The reaction Ru(EtCp)2 → Ru(EtCp)* + EtCp* (Ru(EtCp)2 = bis(ethylcyclopentadienyl)ruthenium) on bare amorphous Al<sub>2</sub>O<sub>3</sub> surface (cell footprint 1.11 nm²) was studied in optB88-vdW//r2SCAN+rVV10 (remark: r2SCAN+rVV10 missed its lab check on barriers; includes a rearrangement of the surface; one patch of a glass that a learned potential made; the saddle covers only part of the step), where its energy barrier with respect to the adsorbed state equals 2.21 eV.

copper on the Ru sublattice at the Σ3 (111)[1-10] symmetric tilt grain boundary in RuAl with the CsCl structure (1.62 solutes per nm² of boundary) was studied in r2SCAN (remark: not checked against measurements; the solute's site lies off the boundary plane), where its most-stable-site segregation energy, bulk RuAl same-site reference, negative when bound equals 0.17 eV.

A P atom occupying an O lattice site (P<sub>O</sub>) in alpha-quartz silica in P3<sub>2</sub>21 (M<sub>tot</sub> = 1 μ_B at q = +2, M<sub>tot</sub> = 2 μ_B at q = +1, metastable state at q = +2) was studied in HSE06 (remark: it has rearranged away from the named sites; the spin is unsure; a lower electronic state was found; one vibration describes it poorly; such barriers missed their lab check, and real ones can be far lower), where its nonradiative electron capture barrier in the Marcus approximation, charge state +2 before capture equals 1.29 eV, its classical thermal barrier for hole capture from the 1D configuration-coordinate model, starting charge state +1 equals 0.15 eV and its Marcus-theory energy barrier to hole capture, initial charge +1 equals 0.09 eV.

An O atom (bonded to 4 Zn; 3.04 Å from the defect) at interstitial H (charge -1; as H on metal; nearest metals Zn at 1.7 Å, Zn at 1.7 Å, Zn at 2.8 Å, Ga at 2.8 Å and Zn at 3.1 Å) in amorphous Ga-Zn-O with Ga:Zn = 1:2 was studied in r2SCAN (remark: such values missed their lab check; a learned potential made the glass; usually not the lowest form at this charge; the sign means little, as η is near 1), where its ¹⁷O quadrupolar coupling constant C_Q equals -3.13 MHz and its electric-field-gradient (EFG) asymmetry η equals 0.94.

Within r2SCAN, F_O in amorphous In-Ga-Zn-O (In:Ga:Zn = 1:1:2) (at an O site originally bonded to In at 2.04 Å, Zn at 2.07 Å, Zn at 2.10 Å, In at 2.17 Å, Fermi level at the conduction band minimum, against ½F2 and ½O2) (remark: a learned potential made the glass; not checked against measurements; one site in one model) is found to have a defect formation energy, q = +1 of -0.99 eV.

Within a collision-limit estimate on ωB97M-V//PBE0-D3(BJ), the gas-phase reaction SnMe3(nBu) → SnMe3 + nBu (remark: not checked against measurements) is found to have a log10 of the upper-bound first-order rate constant (s⁻¹) in the high-pressure limit at 200 °C of -11.0, a log10 of the upper-bound first-order rate constant (s⁻¹) in the high-pressure limit at 300 °C of -5.6 and a log10 of the upper-bound first-order rate constant (s⁻¹) in the high-pressure limit at 400 °C of -1.8.

Within HSE06, wurtzite GaN alloyed with Sc at 58.3% of the cation sites (σ = 0, monodomain, single SQS configuration, Sc<sub>28</sub>Ga<sub>20</sub>N<sub>48</sub>) (remark: the same calculation in r2SCAN+rVV10 missed its lab check; uncertain, as one strain is very soft) is found to have a piezoelectric charge constant d33 of 152.1 pm/V, a piezoelectric charge constant d31 of -49.5 pm/V and a piezoelectric charge constant d15 of -1.2 pm/V.

Within HSE06 on r2SCAN geometries, an In atom (bonded to 6 O at 2.07 to 2.62 Å) in amorphous In-Ga oxide (In:Ga = 2:1) (defect-free, quenched sample 1) (remark: such values missed their lab check, which had only other elements; a learned potential made the glass) is found to have a QCC C_Q for In-115 of 278 MHz.

Within r2SCAN, 1/2[1-11](110) slip in cobalt aluminide in Pm-3m (2% biaxial tensile strain in the plane) is found to have a magnitude of the slip displacement vector of 2.494 Å.

the HF pathway for Si–N cleavage of the SiO_xN_y model cluster Si(OSiH<sub>3</sub>)<sub>3</sub>-NHSiH<sub>3</sub> in water (3 additional explicit water molecules, 1 M etchant, associative mechanism) was studied in ωB97M-V/SMD//B3LYP-D4 (remark: this method missed its lab check), where its G(reactant complex) − G(separated reactants) at 25 °C equals 30.5 kJ/mol, its ΔG<sub>TS1</sub> referenced to the separate reactants (Si–F bond making and H transfer, T = 25 °C) equals 57.9 kJ/mol, its G<sub>rel</sub> of the 1st intermediate (adduct, T = 25 °C, referenced to separated reactants) equals 51.9 kJ/mol, its G<sub>rel</sub> of the 2nd TS (H transfer, 25 °C, reference: reactants at infinite separation) equals 52.4 kJ/mol, its Gibbs free energy of the second intermediate (adduct) relative to the separated reactants at 25 °C equals -3.1 kJ/mol and its ΔG(separated reactants → Si-N cleavage TS3) at 25 °C equals 14.4 kJ/mol.

Within PBEsol, chromium-doped tetragonal Hf<sub>0.5</sub>Zr<sub>0.5</sub>O<sub>2</sub> (space group P42/nmc) with Cr on 6.25% of its cation sites and compensating vacancies on 1.56% of its O sites (fully relaxed, single Hf<sub>15</sub>Zr<sub>15</sub>Cr<sub>2</sub>O<sub>63</sub> SQS) (remark: not checked against measurements; the tetragonal cell is distorted, and is tetragonal only on average) is found to have a shortest pseudocubic lattice parameter of 5.057 Å, an intermediate edge length of the pseudocubic cell of 5.078 Å and a long-axis lattice parameter of the pseudocubic cell of 5.178 Å.

Within rev-vdW-DF2 with HSE06 band edges, a Rh atom occupying a Ti lattice site (Rh<sub>Ti</sub>) in anatase (titanium dioxide) (μ<sub>i</sub> = μ<sub>i</sub>(pure element) for every species) (remark: not checked against measurements) is found to have a defect formation energy E^f for a mid-gap Fermi level of 8.35 eV and an energetically most favorable charge state, Fermi level halfway between VBM and CBM of 0.00 e.

Within r2SCAN+rVV10, a F atom occupying a Te lattice site (F<sub>Te</sub>) in α-arsenic telluride in C2/m (4i site, CN = 3 (As), mean d = 2.82 Å) is found to have a closest fluorine–arsenic distance, charge state +1 of 1.81 Å, a F off-site displacement, q = +1 of 1.11 Å, a closest fluorine–arsenic distance, charge state -1 of 1.85 Å and a F off-site displacement, q = -1 of 1.23 Å.

an isolated neutral In–Cs atom pair (lowest-lying state found, measured from the free-atom dissociation limit) was studied in scalar-relativistic ωB97M-V (remark: not checked against measurements), where its two-body interaction energy at 1.4 Å separation equals 64.09 eV, its two-body interaction energy at 1.5 Å separation equals 45.25 eV, its two-body interaction energy at 1.6 Å separation equals 32.21 eV, its two-body interaction energy at 1.8 Å separation equals 16.50 eV, its two-body interaction energy at 2 Å separation equals 8.474 eV and its two-body interaction energy at 2.2 Å separation equals 4.257 eV.

The O-P pair (O<sub>N</sub>–P<sub>Si</sub>) in beta-silicon nitride in P6<sub>3</sub>/m (charge -1, spin 1/2, on the N site with 3 Si at a mean 1.73 Å, about C1 symmetry, nucleus: N with 2 Si at 1.73 to 1.74 Å and 1 P at 1.76 Å, 1.76 Å from the atom with the most spin) was studied in HSE06 (remark: this charge is never the stable one), where its principal component of A(¹⁴N) with the smallest absolute value equals -1.43 MHz, its ¹⁴N A-tensor eigenvalue of intermediate magnitude equals -1.89 MHz, its A(¹⁴N) principal value (largest in magnitude) equals 5.77 MHz and its core-polarization correction to the ¹⁴N Fermi-contact hyperfine coupling equals -2.04 MHz.

Within ωB97M-V//ωB97X-D3(BJ), the gas-phase dissociation Rh(OAc)2⁺ → Rh(OAc) + OAc⁺ (rearranged) (remark: not checked against measurements; a ground state's spin is unsure) is found to have a dissociation energy D_0 of 2.99 eV.